DFT results

crystal & symmetry & theory & remark & computed energy gap including spin-orbit interaction [eV] \\
\hline
PtMnCdO6 & P-31c & DFT (r2SCAN) & - & 0.00 \\
Bi2Co2O7 & Fd-3m & r²SCAN+U & - & 0.00 \\
Au3Ag5Ba2 & Ibam & DFT (r2SCAN) & - & 0.00 \\
Rh4La2Sb3As & P-4m2 & DFT (r2SCAN) & - & 0.00 \\
Sm2YIn3Te6 & C2/m & r²SCAN+rVV10 & 4f levels left out & 0.00 \\
AuNi2Zr & I-4m2 & DFT (r2SCAN) & - & 0.00 \\
SrLaAu2 & Fm-3m & DFT (r2SCAN) & - & 0.00 \\
IrRuLa6 & R-3 & DFT (r2SCAN) & - & 0.00 \\